DFT results

amorphous In-Zn mixed oxide with a molar In-to-Zn ratio of 2:1, O atom (neighbours In at 2.04 Å (which has 5 O), In at 2.10 Å (5 O), In at 2.20 Å (5 O); 2.56 Å from the defect) at an O vacancy holding one H (charge +1; as H on metal; the missing O was bonded to 3 In and 1 Zn; nearest metals In at 2.3 Å, In at 2.4 Å, In at 2.4 Å, Zn at 2.7 Å and In at 2.9 Å) / HSE06 ΔSCF on r2SCAN geometries (remark: not checked against measurements; a learned potential made the glass; the structure isn't a minimum in HSE06; includes a lasting rearrangement of the glass; without the cell's charged background, about 0.2 eV higher per unit of positive charge) / ΔEB(O 1s) with respect to the pristine-film O average -0.34 eV